Crystal & Space group & Case & Method & Result \\
\hline
aluminum nitride (AlN) & - & pair made of a S atom occupying a N lattice site and a Ca atom occupying an Al lattice site, charge +1, spin 1/2, about Cs symmetry, nucleus: Ca with 4 N at 2.16 to 2.47 Å and 1 S at 2.47 Å, part of the defect, 2.18 Å from the atom with the most spin & PBEsol on HSE06 geometries & quadrupole coupling eQVzz/h of ⁴³Ca 3.38 MHz; net spin on the atom (in its Voronoi cell) 0.045 electrons \\
α-Al$_{2}$O$_{3}$ & R$\bar{3}$c, No. 167 & pair made of a Cl atom occupying an O lattice site and a Ca atom occupying an Al lattice site, charge +1, spin 1/2, about C1 symmetry, nucleus: Ca with 7 O at 2.09 to 2.86 Å and 1 Cl at 2.51 Å, part of the defect, 4.0 Å from the atom with the most spin & DFT-HSE06 & quadrupole coupling eQVzz/h of ⁴³Ca -5.25 MHz; field-gradient asymmetry η 0.22; net spin on the atom (in its Voronoi cell) 0.016 electrons; net s spin on the atom (in its PAW sphere) 0.003 electrons; net p spin on the atom (in its PAW sphere) 0.006 electrons; net d spin on the atom (in its PAW sphere) 0.011 electrons \\
gallium nitride (GaN) & - & pair made of a Mn atom occupying a Ga lattice site and a Ca atom occupying a Ga lattice site, charge 0, spin 3/2, about Cs symmetry, nucleus: Ca with 4 N at 2.21 to 2.29 Å, part of the defect, 3.17 Å from the atom with the most spin & DFT-HSE06 & quadrupole coupling eQVzz/h of ⁴³Ca -1.49 MHz; field-gradient asymmetry η 0.11; net spin on the atom (in its Voronoi cell) 0.002 electrons; net s spin on the atom (in its PAW sphere) 0.001 electrons; net d spin on the atom (in its PAW sphere) 0.001 electrons \\
monoclinic HfO$_{2}$ & P2$_{1}$/c, No. 14 & pair made of Cu in an interstitial position and a Ca atom occupying a Hf lattice site, charge +2, spin 1/2, about C1 symmetry, nucleus: Ca with 7 O at 2.18 to 2.39 Å and 1 Cu at 2.56 Å, part of the defect, 2.37 Å from the atom with the most spin & r2SCAN on HSE06 geometries & quadrupole coupling eQVzz/h of ⁴³Ca -2.44 MHz; net spin on the atom (in its Voronoi cell) 0.006 electrons \\